## SrSnO3 (strontium tin oxide) [#74], biaxial ε_∥ = +1%, (100) plane
r²SCAN results
median photon energy of the optical transitions: 9.296 eV
total energy per atom referenced to zero strain: 2.508 meV per atom
half-trace of the in-plane stress tensor (compression negative): 3.268 GPa

## Ni2CoCuSn4 [P-3m1]
HSE results
density of electronic states g(E) within roughly 0.2 eV on either side of the Fermi level: 0.415 states/eV per atom

## MgMnSe2 [P4/mmm], at 2.5 GPa
r²SCAN results
remark: not the ground state
mean atomic volume: 19.8 A^3/atom

## CH2ClI [#33], biaxial ε_∥ = +1%, (001) plane
HSE06+D3(BJ) results
calculated bandgap energy: 4.73 eV